ordered Mg0.25Zn0.75Se (P-43m), B_Mg, alloy with ordered site occupancies by HSE06 -> nearest-neighbour B–Se distance, charge state +1 2.12 Å, displacement of B from the lattice site in charge state +1 0.04 Å
orthorhombic antimony selenide (Pnma), B_i by DD-RSH-CAM -> nearest-neighbour B–Se distance, charge state +3 2.05 Å, nearest-neighbour B–Se distance, charge state +1 2.03 Å, nearest-neighbour B–Se distance, charge state -1 2.03 Å